Simulation summary

* (01-12) InF3, reaction In* + 3 F* + 2 NMe3(g) → In vacancy + InF3(NMe3)2(g) at a top In atom (originally bonded to 6 F), 1.17 nm² supercell: rev-vdW-DF2//r2SCAN+rVV10 (remark: not checked against measurements) ΔE_overall per atom removed 1.47 eV
* MgO (Fm-3m), Ga on Mg's site next to N on O's site, charge -1, spin 1/2, about C4v symmetry, nucleus: Mg with 1 N at 2.08 Å and 5 O at 2.12 to 2.13 Å, 3.98 Å from the atom with the most spin: hybrid DFT (HSE06) (remark: this charge is never the stable one; the isotropic part lacks core polarization) ²⁵Mg Fermi contact term a_iso -8.26 MHz, axial component b of the ²⁵Mg hyperfine tensor (A_∥ = A_iso + 2b) -0.33 MHz
* CO2 adsorbed on Al/Cu-terminated θ-CuAl2(101): rev-vdW-DF2 (remark: this method missed its lab check on binding energies) harmonic ΔG_ads at 200 °C, 10 Pa 0.44 eV, harmonic ΔG_ads at 300 °C, 10 Pa 0.69 eV, harmonic ΔG_ads at 400 °C, 10 Pa 0.94 eV
* MFM capacitor at V = 0 (film: Pca21 HfO2 (111), both electrodes: Ru (0001)), 6 cation planes thick, hcp Ru strained to fit the film, abrupt single-domain model, polarization counted from cubic fluorite, with 1/2 O removed for each outermost cation at its top interface: PBEsol on r2SCAN+rVV10 geometries (remark: not checked against measurements; such voltages were far off in lab checks, mostly with the wrong sign) built-in potential difference at zero D field (electron SBH, top minus bottom) -0.24 V
* GaAs (gallium arsenide), defect pair of substitutional O on the As site and interstitial H, defect charge 0, point group C3v: PBEsol at r2SCAN's lattice (remark: the cell may be too small) H-Ga bond distance at the defect in the 64-site cell with one k-point 1.554 Å, average distance between the defect O and its 3 neighbouring Ga atoms in a supercell of 64 lattice sites sampled at a single k-point 1.997 Å
* Cs adatom defect in free-standing monolayer MoS2 (2H phase): r2SCAN+rVV10 (remark: depends on the cell's size; not checked against measurements) binding energy of the free neutral atom to the sheet (positive if bound) 2.30 eV
* bare Au(111), band of the rock of CH3 bonded to Si (mixed with the antisymmetric Si-C stretch of CH3 bonded to Si; the 3rd highest in wavenumber of 3 such; 2 modes per cell) at the reacting site after the step SiMe3(NMe2) → SiMe3* + NMe2*, 1.2 nm² cell: rev-vdW-DF2 (remark: not checked against measurements; the real surface's full reconstruction is left out; the product may have lower forms) integrated IR absorption intensity per cell, polarised along the surface normal 0.0 km/mol
* WC (P-6m2), Pd migration by the interstitial mechanism: DFT (r2SCAN) (remark: not checked against measurements) migration energy in the (001) plane 1.83 eV, upper bound on the 3D migration barrier 3.67 eV, formation energy of the highest transition state for Pd migration, referenced to bulk Pd 13.41 eV
* CoSi2 (cobalt disilicide) (Fm-3m), added Cl atom, kick-out configuration on an Co site: RPBE + defect scattering theory (remark: not checked against measurements; less reliable, as a host atom has left its site; probably only metastable against splitting into two defects) residual resistivity per atomic percent in the dilute limit 22.4 μΩ cm per at.%
* (0001) face of β-Si3N4 bearing 6.0 NH2 and 6.0 NH per 100 Å², reaction N-H* + N-ZnEt* → (N)2Zn* + C2H6 (later ligand exchange; following N-H* + ZnEt2 → N-ZnEt* + C2H6; the grafted Zn is bonded to one N and one NH2 of the surface), cell area 1.50 nm²: r2SCAN+rVV10 (remark: this method missed its lab check on barriers; a lower path may exist; may be largely strain) activation energy E_a 1.78 eV, E(TS) − E(adsorbed products) 1.22 eV
* the gas-phase reaction YCl3(thf) → YCl3 + THF, thf: tetrahydrofuran: a collision-limit estimate on ωB97M-V//PBE0-D3(BJ) (remark: not checked against measurements) log10 of an upper bound on the high-pressure rate constant in s⁻¹ at 200 °C 1.1
* the reaction MoF5* → MoF4* + F* on Si-terminated tetragonal MoSi2(112) precovered with 3.2 N(CH3)2 per nm², 1.24 nm² cell: harmonic transition-state theory on RPBE//rev-vdW-DF2 (remark: no saddle, as the path falls straight to the products; may be too fast, as any rise to the separated fragments isn't counted; further bonds break past the saddle) log10 of the reactive sticking coefficient at 300 °C, neglecting site blocking by the layer 0.0